InAl7N8 [Cm], Ca on Al's site, an ordered alloy, on the 2a site with 4 N neighbours at a mean 1.91 Å, with the pure elements as reservoirs
functional: HSE06
remark: not checked against measurements
formation energy with Fermi level at valence band top (charge +1): 4.02 eV

tetragonal PTO, interstitial K atom, at the chemical-potential limit giving the lowest formation energy, Δμ(K) = -1.68 eV (elemental reference)
functional: r2SCAN with HSE06 band edges
remark: a lower state may be missing; not checked against measurements
formation energy with Fermi level at valence band top (charge +1): 2.62 eV
formation energy with Fermi level in mid gap: 4.15 eV

trigonal tellurium [P3121], interstitial Co atom, at the chemical-potential limit giving the lowest formation energy, Δμ(Co) = -0.62 eV (elemental reference)
functional: r2SCAN+rVV10 with HSE06 band edges
remark: an unsure finite-size correction; a lower state may be missing; not checked against measurements
formation energy with Fermi level at valence band top (charge +1): 1.11 eV
formation energy with Fermi level at valence band top (charge 0): 1.66 eV
formation energy with Fermi level at valence band top (charge -1): 2.34 eV
formation energy with Fermi level in mid gap: 1.42 eV

rhombohedral bismuth(III) telluride, Gd dopant on a Bi site, at the chemical-potential limit giving the lowest formation energy, Δμ(Gd) = -3.52 eV, Δμ(Bi) = 0 eV (elemental references)
functional: r2SCAN+rVV10 with HSE06 band edges
remark: the guest's 4f shell is frozen; not checked against measurements
formation energy with Fermi level at valence band top (charge +2): 1.13 eV
formation energy with Fermi level at valence band top (charge 0): 0.23 eV
formation energy with Fermi level in mid gap: 0.23 eV

monoclinic ordered Ga0.125Al0.875N [Cm], Br dopant on a N site, ordered alloy, Wyckoff position 4b coordinated by 3 Al and 1 Ga atoms at 1.90 Å on average, in the growth limit that minimizes the defect formation energy, with Br and N chemical potentials of -1.31 and -1.3 eV referenced to the pure elements
functional: r2SCAN with HSE06 band edges
remark: a lower state may be missing; not converged with the cell's size; not checked against measurements
formation energy with Fermi level at valence band top (charge +2): -0.26 eV
formation energy with Fermi level at valence band top (charge 0): 8.62 eV
formation energy with Fermi level in mid gap: 4.97 eV

monoclinic ordered Sc0.125Al0.875N [Cm], Sr dopant on a Sc site, atomically ordered alloy, growth limit most favourable to defect formation, strontium and scandium chemical potentials of -0.75 and -3.33 eV, respectively, measured from the elements
functional: r2SCAN with HSE06 band edges
remark: the host itself is unstable; the chemical potentials are unsure; not converged with the cell's size; not checked against measurements
formation energy with Fermi level at valence band top (charge -1): 5.39 eV
formation energy with Fermi level in mid gap: 2.71 eV

luzonite Ga0.75Al0.25As, interstitial Cr atom, chemically ordered alloy, growth conditions giving the lowest formation energy, Δμ(Cr) = -0.07 eV with respect to elemental Cr
functional: r2SCAN with HSE06 band edges
remark: a lower state may be missing; an unsure finite-size correction; not checked against measurements
formation energy with Fermi level at valence band top (charge +3): 1.61 eV

cubic ordered ZnSe0.25S0.75 [P-43m], interstitial Mo atom, chemically ordered alloy, growth conditions giving the lowest formation energy, Δμ(Mo) = 0 eV with respect to elemental Mo
functional: r2SCAN with HSE06 band edges
remark: a lower state may be missing; an unsure finite-size correction; not checked against measurements
formation energy with Fermi level at valence band top (charge +4): 1.16 eV
formation energy with Fermi level at valence band top (charge +3): 0.22 eV